First-principles data

Q: What does MACE-MPA-0 (machine-learned potential) give for HfTiNiSi₃ (Amm2, No. 38)?
A: The G_H is 61.78 GPa, the aggregate Young's modulus Y (VRH) is 159.9 GPa, the ν_VRH is 0.294, the longitudinal sound speed in the polycrystalline material is 5.563 km/s, the transverse wave speed c_T in a polycrystalline solid is 3.002 km/s and the elastic-constant Debye temperature T_D is 405.4 K.

Task: estimate the HSE result for ordered Sc₁.₅In₀.₅N (P6₃/mmc, No. 194).
Answer: incompressibility 133 GPa

Task: estimate the GGA-PBEsol result for SrCuP(112̄0) surface (P6̄m2, No. 187) (14.1 Å thick).
Answer: γ_surf 1.03 J m-2

Task: estimate the r²SCAN result for RuNiGeSi(0 0 1) surface (P2₁, No. 4) (9.3 Å thick).
Answer: average nearest-neighbour interatomic distance 2.370 Å, z_max − z_min of the slab's atomic positions 7.677 Å and min. internuclear distance 2.320 Å

Task: estimate the TM result for CaAuAl₂(0 0 1) surface (Cmcm, No. 63) (14.0 Å thick).
Answer: D(E) averaged from about 0.2 eV below to about 0.2 eV above E_F 0.565 states/eV per atom

Task: estimate the r²SCAN result for Al2BP2As (P3m1).
Answer: lattice parameter along the a axis 3.713 Å and lattice parameter c 9.230 Å

Q: What does r²SCAN give for the (11-20) surface of In4PAs3 (R-3m) (7.9 Å film)?
A: The D(E) averaged from about 0.2 eV below to about 0.2 eV above E_F is 0.338 states/eV per atom.

Task: estimate the r2SCAN+rVV10 result for a neutral Mn vacancy (next to 4 Fe and 8 Ni) in Mn2Fe3Ni3 (P4mm) (32-atom cell, from the pure elements) (remark: doubtful: it includes the strain energy of another functional's geometry).
Answer: formation energy E_f 2.75 eV